DFT results

With PBE, we obtain for the (110) face of mercury telluride (space group F-43m, cubic) (9.4 Å film) a surface energy σ of 0.10 J m-2.
Calculations on the (010) face of IrNiSi2 (space group Pmc21, orthorhombic) (17.9 Å film) with r2SCAN yield a workfunction of 4.72 eV.
With PBEsol, we obtain for Si6Sn3GeC2 (space group P3, trigonal) a ρ of 4.493 g/cc, a mean nearest-neighbour (NN) spacing of 2.054 Å, a lattice constant a of 6.516 Å, a c-axis lattice parameter of 6.244 Å, a mean nearest-neighbour (NN) distance of germanium for a coordination number of 4 of 2.482 Å and a mean nearest-neighbour (NN) distance of carbon for a coordination number of 4 of 1.982 Å.
Calculations on N_O in rhombohedral barium titanate (space group R3m, rhombohedral) (1 in 21) with r²SCAN+rVV10 yield a M_tot per cell of 1 μ_B and a largest on-site spin moment of 0.616 μ_B.
Calculations on Na2Cd3Se3S (space group R3m) with PET-OMAD-S (machine-learned potential) yield an average volume per atom of 26.8 Å³/atom.
Calculations on the (010) face of lithium indium diselenide (space group Pna21, orthorhombic) (17.1 Å film) with PBE0@PBE yield an E_vac − E_VBM of 7.05 eV.
With r²SCAN+D3(BJ), we obtain for a sheet of ordered GaTe0.5Se0.5 (space group P3m1, trigonal) (4 layers) (remark: doubtful) an E_vac − E_VBM of 5.65 eV.
Calculations on a sheet of InGaTeSe with r2SCAN yield an enthalpy of mixing from the two-dimensional end members InGaSe2 and InGaTe2 of the same structure type of 10.39 meV atom⁻¹.
Calculations on the (11-20) face of epsilon-nickel nitride (9.2 Å film) with PBE yield a surface energy σ of 1.75 J m-2.
Calculations on a (001) film of hafnium oxide (about 10 Å thick) with r2SCAN yield an E_vac − E_VBM of 6.12 eV.
Calculations on a sheet of GeGa2Te4 (space group R3m, rhombohedral) (1 layer) with rVV10 (remark: doubtful) yield a workfunction of 4.91 eV.
With PBE+D3(BJ), we obtain for H_i^{×} in alpha-arsenic (32-atom cell, from the pure elements) a defect formation energy of 1.13 eV.
Calculations on Ta_Hf in D023 hafnium trialuminide (space group I4/mmm, tetragonal) (25% Ta) with PBE yield an electronic DOS in a window of about ±0.4 eV centered on the Fermi energy of 0.323 states/eV per atom.
With PW91, we obtain for the (001) surface of rock-salt ZnO (space group Fm-3m) (4.3 Å film) (remark: doubtful: it includes the strain energy of another functional's geometry) a surface energy σ of 0.51 J m-2.
Calculations on a neutral Li interstitial in Fe2O3 (space group R-3c) (40-atom cell) with PBEsol yield an electronic DOS in a window of about ±0.4 eV centered on the Fermi energy of 0.726 states/eV per atom, a near-E_F spin polarization of -75.48 %, a M_tot per cell of 15 μ_B and a largest on-site spin moment of 0.819 μ_B.
With LAK, we obtain for a neutral Si-on-C antisite (site 1 of 2) in 4H-SiC (space group P63mc) (32-atom cell) a calculated largest gap near E_F of 1.038 eV and a calculated occupied-unoccupied gap of 1.038 eV. In experiments on undoped SiC (4H, P63mc), the band gap is 3.25 eV (300 K).
With PET-MAD-S 1.6 (machine-learned potential), we obtain for a neutral Te vacancy in InTe (space group Fm-3m) (32-atom cell, In-rich) a defect formation energy of 0.70 eV.
Calculations on SnSiGeO6 (space group P1, triclinic) with rigid-ion Morse (force field) yield an average volume per atom of 16.2 Å³/atom.
Calculations on Co2Ni2PtCuAl6 (space group Pmm2, orthorhombic) with PET-OMat-S (machine-learned potential) yield a bulk elastic modulus of 156 GPa.
Calculations on RbAgIn2Br8 (space group P-1, triclinic) with r²SCAN+D3(BJ) yield a calculated E_g of 1.28 eV.
Calculations on the (0001) face of Tl6TeO6 (space group R-3, rhombohedral) (11.2 Å film) with r2SCAN yield a calculated E_g of 1.99 eV.
Calculations on a sheet of ordered PtSe0.25S1.75 with PBEsol (remark: doubtful) yield an E_vac − E_VBM of 6.34 eV.
With PBEsol, we obtain for Si5GeC2 (space group I-42m) a ρ of 3.324 g/cc, a mean nearest-neighbour (NN) spacing of 2.059 Å, a lattice constant a of 4.838 Å, a c-axis lattice parameter of 10.12 Å, a mean nearest-neighbour (NN) distance of germanium for a coordination number of 2 of 2.318 Å and a mean nearest-neighbour (NN) distance of silicon for a coordination number of 2 of 2.039 Å.
With PET-MAD-S 1.6 (machine-learned potential), we obtain for Ge_S^{×} in ordered GeS0.25Te0.75 (space group Cm, monoclinic) (32-atom cell, from the pure elements) a defect formation energy of 1.43 eV.